DFT-r2SCAN run on maricite sodium manganese phosphate (Pnma, orthorhombic) (remark: not the ground state) finished: largest local magnetic moment (spin contribution) = 4.185 μ_B
DFT-r2SCAN run on EuZn2Sb2 (P-3m1), at 6 GPa finished: largest local magnetic moment (spin contribution) = 6.830 μ_B
PBE+U run on TaCr3TlO9 (P-6c2, hexagonal) finished: largest local magnetic moment (spin contribution) = 2.070 μ_B
PBE+U run on Cs4Rb2Cr2O7 (P21/c) finished: largest local magnetic moment (spin contribution) = 1.950 μ_B